| formula | space group | theory | calculated band gap [eV] | experiment |
|---|---|---|---|---|
| Tl3TaO4 | I-43m | r²SCAN | 2.84 | - |
| Y3Al3Cr2O12 | Ia-3d | r²SCAN | 3.10 | - |
| C₆Hf₅Ta | C2/m | r²SCAN | 0.00 | - |
| ClHHgSZr | P3m1 | HSE | 1.09 | - |
| BiK₂O₆Ta | Fm3̄m | G0W0 with spin-orbit coupling | 2.72 | - |
| ordered HgTa₀.₅Nb₀.₅HS₂ | P6̄m2 | HSE | 0.45 | - |
| S₄SiTl₂ | P1̄ | DD-r2SCANH with spin-orbit coupling | 3.03 | - |
| Se₂TaTl₃ | R3m | r2SCAN+rVV10 | 0.00 | - |
| (NF₃)₂·HF | C2 | HSE | 8.88 | - |
| titanium dioxide (TiO₂) | Pbcn | HSE | 3.55 | TiO2 (anatase, I41/amd): band gap = 3.2 eV (bulk value) |
| Cu₃NbO₄ | I4̄2m | r2SCAN+U | 0.75 | - |
| B₂Hf₂N₂Sc | R3̄m | optB86b-vdW | 0.00 | - |
| Ca3MgAlCO2N | R3m | HSE | 2.40 | - |
| Ba3Th3Cu6Sb8 | R3 | HSE | 0.70 | - |
| alpha-vanadium(V) oxide | Pmmn | r2SCAN+D4 | 2.12 | band gap = 2.2 eV (indirect) |
| BiHf₂LaO₇ | Cc | HSE | 4.98 | - |